Calculated properties

Boltzmann equation in r2SCAN run on rock-salt CdS in Fm-3m, temperature: 300 finished: mean width of the phonons, as a share of their frequency, in r2SCAN at 300 K = 11.9 %
Boltzmann equation in r2SCAN run on Bi3Li3Te2O12 in Ia-3d, #230, temperature: 300 finished: mean width of the phonons, as a share of their frequency, in r2SCAN at 300 K = 11.1 %
Boltzmann equation in r2SCAN run on Cs2Hf7O15 in C2/m, temperature: 300 finished: mean width of the phonons, as a share of their frequency, in r2SCAN at 300 K = 1.8 %, share of the lattice thermal conductivity that is tunnelling between modes at 300 K by the Boltzmann equation in r2SCAN = 12.05 %
Boltzmann equation in r2SCAN run on Ta3CeSe6 in P6322, #182, temperature: 300 finished: mean width of the phonons, as a share of their frequency, in r2SCAN at 300 K = 0.5 %, share of the lattice thermal conductivity that is tunnelling between modes at 300 K by the Boltzmann equation in r2SCAN = 1.96 %
Boltzmann equation in r2SCAN run on MgEuSr2Si2O8 in P21/c, #14, temperature: 300 finished: mean width of the phonons, as a share of their frequency, in r2SCAN at 300 K = 3.8 %, share of the lattice thermal conductivity that is tunnelling between modes at 300 K by the Boltzmann equation in r2SCAN = 44.71 %
Boltzmann equation in r2SCAN run on IrTcSi3 in Pbcn, #60, temperature: 300 finished: mean width of the phonons, as a share of their frequency, in r2SCAN at 300 K = 1.7 %, share of the lattice thermal conductivity that is tunnelling between modes at 300 K by the Boltzmann equation in r2SCAN = 10.00 %
Boltzmann equation in r2SCAN run on TaHfCs2ON3 in Pbca, #61, temperature: 300 finished: mean width of the phonons, as a share of their frequency, in r2SCAN at 300 K = 13.6 %
Boltzmann equation in r2SCAN run on SrCaCo2N2 in P4/mmm, temperature: 300 finished: mean width of the phonons, as a share of their frequency, in r2SCAN at 300 K = 1.3 %, share of the lattice thermal conductivity that is tunnelling between modes at 300 K by the Boltzmann equation in r2SCAN = 1.04 %
Boltzmann equation in r2SCAN run on AlHg2KTe4 in C2221, #20 finished: mean width of the phonons, as a share of their frequency, in r2SCAN at 300 K = 8.2 %
Boltzmann equation in r2SCAN run on Sr3Ta2Si2N8 in Pca21, temperature: 300 finished: mean width of the phonons, as a share of their frequency, in r2SCAN at 300 K = 3.2 %, share of the lattice thermal conductivity that is tunnelling between modes at 300 K by the Boltzmann equation in r2SCAN = 42.38 %
Boltzmann equation in r2SCAN run on BaGeO3 in P63cm, temperature: 300 finished: mean width of the phonons, as a share of their frequency, in r2SCAN at 300 K = 2.5 %, share of the lattice thermal conductivity that is tunnelling between modes at 300 K by the Boltzmann equation in r2SCAN = 7.24 %
Boltzmann equation in r2SCAN run on lithium vanadium disulfide in P63/mmc, #194, temperature: 300 finished: mean width of the phonons, as a share of their frequency, in r2SCAN at 300 K = 1.3 %, share of the lattice thermal conductivity that is tunnelling between modes at 300 K by the Boltzmann equation in r2SCAN = 1.94 %
Boltzmann equation in r2SCAN run on Ba3Sr2Co2N4 in P21/c, temperature: 300 finished: mean width of the phonons, as a share of their frequency, in r2SCAN at 300 K = 5.9 %, share of the lattice thermal conductivity that is tunnelling between modes in r2SCAN at 300 K = 35 %
Boltzmann equation in r2SCAN run on NbSm3O7 in P21/c, #14, temperature: 300 finished: mean width of the phonons, as a share of their frequency, in r2SCAN at 300 K = 2.6 %, share of the lattice thermal conductivity that is tunnelling between modes at 300 K by the Boltzmann equation in r2SCAN = 23.98 %
Boltzmann equation in r2SCAN run on Ge17Se3 in Pmma, #51, temperature: 300 finished: mean width of the phonons, as a share of their frequency, in r2SCAN at 300 K = 0.6 %, share of the lattice thermal conductivity that is tunnelling between modes at 300 K by the Boltzmann equation in r2SCAN = 4.44 %
Boltzmann equation in r2SCAN run on pyrite-type nickel diselenide in Pa-3, #205, temperature: 300 finished: mean width of the phonons, as a share of their frequency, in r2SCAN at 300 K = 0.7 %, share of the lattice thermal conductivity that is tunnelling between modes at 300 K by the Boltzmann equation in r2SCAN = 2.42 %
Boltzmann equation in r2SCAN run on TaSn3Nd3PbO14 in P3121, #152, temperature: 300 finished: mean width of the phonons, as a share of their frequency, in r2SCAN at 300 K = 3.8 %, share of the lattice thermal conductivity that is tunnelling between modes at 300 K by the Boltzmann equation in r2SCAN = 43.00 %
Boltzmann equation in r2SCAN run on Ga12Zn5O2N14 in Imm2, #44, temperature: 300 finished: mean width of the phonons, as a share of their frequency, in r2SCAN at 300 K = 0.4 %, share of the lattice thermal conductivity that is tunnelling between modes at 300 K by the Boltzmann equation in r2SCAN = 0.80 %
Boltzmann equation in r2SCAN run on NaMoF4 in P21/c, temperature: 300 finished: mean width of the phonons, as a share of their frequency, in r2SCAN at 300 K = 8.2 %
Boltzmann equation in r2SCAN run on MoSnO4 in P213, #198, temperature: 300 finished: mean width of the phonons, as a share of their frequency, in r2SCAN at 300 K = 10.6 %
Boltzmann equation in r2SCAN run on SrTeO3 in Pbcn, temperature: 300 finished: mean width of the phonons, as a share of their frequency, in r2SCAN at 300 K = 6.5 %, share of the lattice thermal conductivity that is tunnelling between modes in r2SCAN at 300 K = 71 %
Boltzmann equation in r2SCAN run on BiLa3O3 in C2/c, #15, temperature: 300 finished: mean width of the phonons, as a share of their frequency, in r2SCAN at 300 K = 1.7 %
Boltzmann equation in r2SCAN run on MoWTa4Eu2S12 in Amm2, #38, temperature: 300 finished: mean width of the phonons, as a share of their frequency, in r2SCAN at 300 K = 0.4 %, share of the lattice thermal conductivity that is tunnelling between modes at 300 K by the Boltzmann equation in r2SCAN = 1.10 %
Boltzmann equation in r2SCAN run on Ta2Ca3O8 in I41/a, #88, temperature: 300 finished: mean width of the phonons, as a share of their frequency, in r2SCAN at 300 K = 3.6 %, share of the lattice thermal conductivity that is tunnelling between modes at 300 K by the Boltzmann equation in r2SCAN = 36.29 %
Boltzmann equation in r2SCAN run on EuCaB12O8N8 in C2, #5, temperature: 300 finished: mean width of the phonons, as a share of their frequency, in r2SCAN at 300 K = 1.6 %, share of the lattice thermal conductivity that is tunnelling between modes at 300 K by the Boltzmann equation in r2SCAN = 6.81 %
Boltzmann equation in r2SCAN run on RbBaIn2P3O12 in P213, #198, temperature: 300 finished: mean width of the phonons, as a share of their frequency, in r2SCAN at 300 K = 18.8 %
Boltzmann equation in r2SCAN run on Pb2Ag3Ge3As6 in I-43m, #217, temperature: 300 finished: mean width of the phonons, as a share of their frequency, in r2SCAN at 300 K = 2.2 %
Boltzmann equation in r2SCAN run on GaLu3SrSiO9 in P21/c, #14, temperature: 300 finished: mean width of the phonons, as a share of their frequency, in r2SCAN at 300 K = 3.3 %, share of the lattice thermal conductivity that is tunnelling between modes at 300 K by the Boltzmann equation in r2SCAN = 28.00 %
Boltzmann equation in r2SCAN run on Be10Mn4SrAs10 in C2/m, #12, temperature: 300 finished: mean width of the phonons, as a share of their frequency, in r2SCAN at 300 K = 2.6 %
Boltzmann equation in r2SCAN run on Nb4Sr3O8Te in P21/m, #11, temperature: 300 finished: mean width of the phonons, as a share of their frequency, in r2SCAN at 300 K = 0.9 %, share of the lattice thermal conductivity that is tunnelling between modes at 300 K by the Boltzmann equation in r2SCAN = 3.50 %
Boltzmann equation in r2SCAN run on Ru2Ba7O12 in P21212, #18, temperature: 300 finished: mean width of the phonons, as a share of their frequency, in r2SCAN at 300 K = 2.8 %, share of the lattice thermal conductivity that is tunnelling between modes in r2SCAN at 300 K = 25 %
Boltzmann equation in r2SCAN run on CuB6Se2 in C2/c, #15, temperature: 300 finished: mean width of the phonons, as a share of their frequency, in r2SCAN at 300 K = 4.1 %, share of the lattice thermal conductivity that is tunnelling between modes at 300 K by the Boltzmann equation in r2SCAN = 12.64 %